{"formula": "AsLa₂Te", "sg": "P4/mmm", "xc": "PBEsol", "remark": "without LO-TO splitting", "highest Γ-point phonon frequency [cm^-1]": 178}
{"formula": "AsBiO₆Sr", "sg": "P312", "xc": "r²SCAN+D3(BJ)", "remark": "without LO-TO splitting", "highest Γ-point phonon frequency [cm^-1]": 668}
{"formula": "C₂N₄Ti₃V₃", "sg": "P3m1", "xc": "optPBE-vdW", "atomic volume [A^3/atom]": 9}
{"formula": "AuCa₂Pt", "sg": "Fm3̄m", "xc": "HSE12s", "computed band gap [eV]": 0.0}